First-principles data

When a 2-atom Mo cluster on Si(100)-(2×1), with one OH and one H on each dimer, and every OH on the same side of the row (lowest form found, including any reaction with the surface) is calculated with r2SCAN+rVV10 (remark: this method missed its lab check; an atom lies within the surface; it reacts with the surface, and a lower structure may well be missing), the energy per atom relative to the bulk metal is 2.68 eV and the binding energy per atom against free atoms (positive if bound) is 3.30 eV.